[PBEsol, at 300 K with vibrations] Li5Pd4Zn2Ga7 in P-3m1: mean atomic volume at room temperature from the PBEsol functional with lattice vibrations = 14.19 A^3/atom
[r²SCAN+rVV10] PdIBr in I4_1: electron effective mass m* = 1.09 m₀